DFT results

Crystal; experiment; Method; c33 [GPa]; c44 [GPa]; c66 [GPa]
quicklime; C44 81 GPa (NaCl type, single crystal, 298 K, adiabatic); SCAN; 237; 79.7; 79.7